DFT results

Ge5SSe3Te in R3m, rhombohedral by r²SCAN → a-axis length 3.945 Å, length of lattice vector c 53.53 Å, theoretical density 5.245 g/cm³, mean nearest-neighbor separation 2.642 Å